crystal, case, functional, remark, "mean lateral stress σ_lat at the normal-stress peak, tension positive [GPa]", shear stress on the boundary plane at the highest normal stress [GPa]
Bi substituting for Al at the Σ9 (221)[11̄0] symmetric tilt grain boundary in fcc Al, "GB coverage: 1 Bi/(0.48 nm²), loading: tension along the GB normal, T: 0 K, lateral lattice: fixed, bicrystal: 80 sites, min. width: 5.6 Å, GB spacing: 14 Å", r2SCAN, "a rearranged structure's, as it gave way in part first, so it may depend much on the loading steps", 4.6, 0.5